First-principles data

Compound & Space group & System & Theory & Remark & Result \\
\hline
In2GaAsSb2(11-20) slab & P3m1 & 6.7 Å film & PBE & - & VBM depth below vacuum 4.74 eV \\
rucklidgeite (PbBi2Te4) & - & two-dimensional structure, 1 layer & HSE06 & - & calculated lowest direct bandgap 1.698 eV \\
CuAgTi3TeP6O24 & R3 & - & SCAN & doubtful: it includes the strain energy of another functional's geometry & excess enthalpy over a mechanical mixture of R3 Cu2Ti3TeP6O24 and R3 Ag2Ti3TeP6O24 5.310 meV per atom \\
Ga3As2P(1 0 0) slab & I-4m2 & 6.0 Å film & r2SCAN+rVV10 & - & VBM depth below vacuum 5.33 eV \\
ReRu & R-3m & neutral rhenium-on-ruthenium antisite, 32-atom cell, Re-rich & SevenNet-0 (machine-learned potential) & - & formation energy E_f -0.14 eV \\
Ge2SbGaTe5 & P3m1 & - & rev-vdW-DF2 & - & density of states within about 0.4 eV of the Fermi energy 0.340 states/eV per atom \\
Zr2Mo2C3Si & P63mc & scandium dopant on a zirconium site (6-fold site), 25% Sc & r2SCAN & - & a-axis lattice constant 3.189 Å; length of lattice vector c 23.22 Å; ⟨d⟩ from the doped site to its 6 NNs 2.317 Å; ΔV_atom/V_atom -0.779 % \\
Sr2PbMgNb2O9 & P-3m1 & - & r2SCAN+rVV10 & - & calculated bandgap 3.41 eV \\
VCr5Si2 & P-4m2 & - & SevenNet-0 (machine-learned potential) & - & G_Hill 55.58 GPa; Hill-averaged Young's modulus 153.6 GPa; maximum phonon frequency at Γ (simulation cell) 306.3 cm-1; excess enthalpy over a mechanical mixture of Pm-3n V3Si and Pm-3n Cr3Si -26.36 meV per atom; VRH Poisson's ratio 0.382; polycrystalline longitudinal sound velocity 6.697 km/s \\
WMoTe4 & C2/m & - & rev-vdW-DF2 & - & calculated lowest direct bandgap 0.961 eV \\
niobium subcarbide & P-3m1 & nitrogen dopant on a carbon site, 16.7% N & PBEsol & - & density of states within about 0.4 eV of the Fermi energy 0.457 states/eV per atom \\
Al3AsSb2 & P3m1 & - & PBEsol & - & E_f -0.18 eV per atom \\
ZrTiN2 & P4/mmm & - & PBEsol+U & - & density of states within about 0.4 eV of the Fermi energy 0.402 states/eV per atom \\
lanthanum copper oxyselenide(1 0 0) slab & P4/nmm & 6.0 Å film & r2SCAN & - & VBM depth below vacuum 3.30 eV \\
Na6SbBi(11-20) slab & P-6m2 & 5.4 Å film & HSE06 & - & electron affinity (EA) 2.31 eV \\
Sc3Y2AlN6 & C2 & - & PBE & - & volume per atom 12.2 Å³ per atom \\
NiFe(0 0 1) slab & Cccm & 3.7 Å film & EAM (force field) & - & specific surface energy 1.85 J/m² \\
Pb5S4Te(0 1 0) slab & C2/m & 6.5 Å film & PBE & - & VBM depth below vacuum 4.46 eV \\
WTiV2O8 & Pm & - & PBEsol & - & E_f -2.53 eV per atom \\
LaY2LuO6 & P3m1 & (11-20) surface, 7.4 Å film & PBEsol & - & electron affinity (EA) 1.48 eV \\
Na6ZnSe4 & P63mc & chlorine dopant on a selenium site (7-fold site), 1 in 16 & PBEsol & - & a-axis lattice constant 9.332 Å; length of lattice vector c 7.103 Å; mean nearest-neighbor distance dNN of the dopant site 2.884 Å; ΔV_atom/V_atom 1.322 % \\
neodymium aluminate perovskite & R-3c & - & r2SCAN+rVV10 & - & maximum atom-resolved spin moment 2.697 μ_B \\
ScMnSi & P-62m & arsenic dopant on a silicon site (next to 3 Mn and 6 Sc), 16.7% As & PBEsol & - & a-axis lattice constant 6.449 Å; length of lattice vector c 3.783 Å; ⟨d⟩ from the doped site to its 9 NNs 2.673 Å; ΔV_atom/V_atom 0.242 % \\
Lu2CoGa8 & P4/mmm & - & r2SCAN & - & density of states within about 0.4 eV of the Fermi energy 0.315 states/eV per atom \\
HfMoN2(11-20) slab & P-6m2 & 5.9 Å film & LDA & doubtful: it includes the strain energy of another functional's geometry & specific surface energy 2.80 J/m² \\
Ni5Pt3GeSi7 & Pm & - & PBE & - & calculated bandgap 0.00 eV \\
cobalt monophosphide(0 0 1) slab & Pnma & 5.5 Å film & PBEsol & - & density of states within about 0.2 eV of the Fermi energy 0.681 states/eV per atom \\
indium(I) chloride & - & two-dimensional structure & PBE & - & electron affinity (EA) 2.47 eV \\
MgPb & C2/m & (001) surface, 21.4 Å film & r2SCAN+rVV10 & - & workfunction 4.03 eV \\
VWN2 & Pmm2 & niobium dopant on a vanadium site, 1 in 8 & PBEsol & - & a-axis lattice constant 2.755 Å; cell length b 2.811 Å; length of lattice vector c 4.849 Å; ⟨d⟩ from the doped site to its 6 NNs 2.154 Å; ΔV_atom/V_atom 1.587 % \\
InGaAl2P4 & Cm & - & HSE06@PBE & - & calculated lowest direct bandgap 2.348 eV \\
Fe5CoNi2(0 1 0) slab & Cmm2 & 7.7 Å film & MACE-MPA-0 (machine-learned potential) & - & specific surface energy 2.34 J/m² \\